compound & space group & expt. & theory & diffusion Monte Carlo cohesive energy [eV/atom] \\
\hline
BaSiN₂ & Cmce, orthorhombic & - & diffusion Monte Carlo on cohesion (with LDA's fixed nodes) & 5.43 \\
huntite CaMg₃(CO₃)₄ & - & - & diffusion Monte Carlo on cohesion (with LDA's fixed nodes) & 5.76 \\
Ca4N2BrF & R-3m & - & diffusion Monte Carlo on cohesion (with LDA's fixed nodes) & 4.33 \\
B₄C & Cm, monoclinic & B4C (R-3m): cohesive energy = 3020 kJ/mol & diffusion Monte Carlo on cohesion (with LDA's fixed nodes) & 6.49 \\